DFT results

SrMg5N2Sb2 (I4/mmm, no. 139)
functional: DFT-PBEsol
Θ_D (elastic): 449.2 K

MgIn2SnO6 (R3, no. 146), +0.5% [1-100] uniaxial strain
functional: DFT-r2SCAN
mean atomic volume: 12.0 Å3/atom

Ti3Co (Immm, no. 71), applied [100]–[001] shear of +4.5%
functional: r2SCAN+rVV10
average DOS within approximately ±0.2 eV of the Fermi level: 1.080 states/eV per atom
Fermi-surface average of v_F: 2.565 10⁵ m/s
ΔE vs. the undeformed cell: 6.353 meV per atom
shearing stress (τ): 3.056 GPa

zinc gallium selenide (P-42m, no. 111)
functional: PET-OMAD-S+D3(BJ) (machine-learned potential)
E_form: -0.57 eV/atom